DFT results

beta-trisilicon tetranitride, P_N, charge +1, spin 1/2, on the N site with 3 Si at a mean 1.73 Å, about C3h symmetry, nucleus: N with 3 Si at 1.73 Å, 5.77 Å from the atom with the most spin, mean of 2 alike by hybrid DFT (HSE06) (remark: this charge is never the stable one) => principal ¹⁴N hyperfine value (smallest in size) 0.19 MHz, principal ¹⁴N hyperfine value (middle in size) 0.19 MHz, principal ¹⁴N hyperfine value (largest in size) 1.19 MHz, core-polarization part of the isotropic ¹⁴N hyperfine coupling -0.28 MHz